Within r²SCAN+rVV10, Se2S (space group C2) (remark: doubtful: it relaxed to a cell whose proportions differ from the given one's by over 8%) is found to have a cell volume per atom of 26.0 Å^3/atom. NaKCd2As2 (space group P4mm) was studied in DFT (PBEsol), where its cell volume per atom equals 25.3 Å^3/atom. Within optPBE-vdW, IrCuZnAl (space group I-4m2) is found to have a cell volume per atom of 13.8 Å^3/atom. Within HSE06 hybrid DFT, NbWSiC3 (space group P3m1) (-1.6% biaxial strain in the (10-10) plane) is found to have a cell volume per atom of 12.0 Å^3/atom. Within HSE06 hybrid DFT, AgGeP2 (space group I-42d) is found to have a cell volume per atom of 21.2 Å^3/atom. Within mBEEF, Ba3CaS4 (space group Cmmm) is found to have a cell volume per atom of 31.0 Å^3/atom. K3InBr4 (space group I4/mmm) ((001)-plane biaxial strain: +1.2%) was studied in DFT (PBEsol), where its cell volume per atom equals 35.6 Å^3/atom. Within r²SCAN+D3(BJ)-ATM, CaPtZnAl2 (space group I4mm) is found to have a cell volume per atom of 18.8 Å^3/atom. Within HISS, TaTiC (space group Cm) is found to have a cell volume per atom of 13.2 Å^3/atom. Nb3Rh2Pt (space group P4/mmm) was studied in SevenNet-0 (machine-learned potential), where its cell volume per atom equals 16.3 Å^3/atom. WPt (space group P4/nmm) was studied in DFT (PBEsol), where its cell volume per atom equals 15.3 Å^3/atom. Within r2SCAN meta-GGA, TiWN2 (space group P-6m2) is found to have a cell volume per atom of 11.3 Å^3/atom.